Q: What does DFT (PBEsol) give for the (010) facet of BaHOBr (space group Pnma) (6.5 Å thick layer)?
A: The surface energy σ is 0.36 J/m2.

Task: estimate the BLYP result for Y5Ge3 (space group P63/mcm).
Answer: average DOS within approximately ±0.4 eV of the Fermi level 0.647 states/eV per atom

Task: estimate the DFT (r2SCAN) result for Cs2ZnCl5 (space group P4/mmm).
Answer: average DOS within approximately ±0.4 eV of the Fermi level 1.194 states/eV per atom

Task: estimate the PBEsol+SOC result for the (001) facet of FePt2 (space group I4/mmm) (11.3 Å thick layer).
Answer: magnetic moment 1.21 Bohr magnetons per atom

Task: estimate the BEEF-vdW result for the (11-20) surface of BaZn (space group P63/mmc) (11.5 Å film).
Answer: work function 2.81 eV

Q: What does PET-MAD-S 1.6 (machine-learned potential) give for the (010) facet of Au6Ag2Ge (space group Cmmm) (14.1 Å thick layer)?
A: The surface energy σ is 0.95 J/m2.

Task: estimate the HSE06+D3 result for a 2D slab of InRhBr6 (space group C2) (2-layer slab).
Answer: ionization potential 7.59 eV

Task: estimate the DFT (PBEsol) result for Zn_Cu in Ba2Pd6CuP (space group R-3m) (sublattice concentration 1/4).
Answer: average DOS within approximately ±0.4 eV of the Fermi level 0.446 states/eV per atom

Task: estimate the EAM (force field) result for the (001) facet of PtPd2Cu (space group Cmcm) (9.6 Å thick layer).
Answer: surface energy σ 1.89 J/m2

Q: What does DFT (r2SCAN) give for KNaAuAsO4 (space group I-4)?
A: The ΔHf is -1.37 eV atom⁻¹.

Q: What does HSE06+BSE give for the (010) facet of B3PAsSb (space group Cm) (3.4 Å thick layer)?
A: The Eb (lowest direct exciton) is 0.753 eV and the lowest dipole-allowed exciton energy is 1.659 eV.

Q: What does rev-vdW-DF2 give for neutral V_Sn (site 2 of 2) in Sn4PtSe10 (space group P-3m1) (supercell of 45 atoms) (remark: doubtful: the cell's symmetry or starting geometry may have kept it from a lower structure)?
A: The theoretical highest occupied to lowest unoccupied eigenvalue gap is 0.000 eV.